Within r2SCAN+rVV10, a slab of Mo(110) with preadsorbed O (0.50 ML, 2×1 pattern, threefold hollow positions) and 3.6 Cl atoms subsequently adsorbed per nm² (surface unit cell of 1.12 nm²) (remark: a rebuilt layer, which a real surface needn't reach; from a provisional projection) is found to have a mean Cl-Mo ICOHP (added Cl bonded to 3 Mo) of -1.90 eV and a mean Cl-Mo bond order ICOBI (added Cl bonded to 3 Mo) of 0.28.